{"formula": "Sr2Ca2Bi2O", "sg": "I4/mmm", "xc": "hybrid DFT (HSE06)", "calculated Eg [eV]": 1.3}